{"formula": "tetragonal SrCu4Sn2 intermetallic", "sg": "I4/mcm", "xc": "HSE06", "mean density of states in a window of roughly ±0.4 eV centred on E_F [states/eV per atom]": 0.239}
{"formula": "rhombohedral ruthenium zirconium tungsten nitride (RuZrWN2)", "sg": "R3m", "xc": "r2SCAN", "V/N [Å³ per atom]": 12}
{"formula": "monoclinic lutetium indium chloride (LuInCl6)", "sg": "C2/c", "xc": "rev-vdW-DF2", "E_f [eV atom⁻¹]": -1.8}
{"formula": "monoclinic Mg2As2O7", "sg": "C2/m", "case": "on the lattice of Mg2Ta2O7", "xc": "SOGGA", "optical absorption threshold at 10 per micron [eV]": 3.908, "reflectance (589 nm) [%]": 10.13, "RI at 589 nm": 1.934, "imaginary part of the refractive index at 589 nm": 0.000, "RI at 193 nm": 1.821, "imaginary part of the refractive index at 193 nm": 0.451}